DFT results

A Ga atom (bonded to 5 O; 3.53 Å from the defect) at an O vacancy holding one H (charge -1; as H on metal; the missing O was bonded to 1 Ga and 3 Zn; nearest metals Zn at 2.0 Å, Ga at 2.0 Å, In at 2.1 Å, Zn at 2.8 Å and Ga at 2.9 Å) in melt-quenched amorphous InGaZnO4 (quench rate 3 K/ps) was studied in r2SCAN (remark: not checked against measurements; a learned potential made the glass; metals trap two of the electrons, and in HSE06 such forms are almost never as stable as charge +1; without the cell's charged background, about 0.2 eV higher per unit of positive charge; with the core hole its sign may differ), where its initial-state Ga 1s binding energy relative to the average for gallium in the defect-free film equals 0.19 eV and its initial-state chemical shift of the Ga 1s XPS binding energy from the same atom's defect-free value equals -0.13 eV.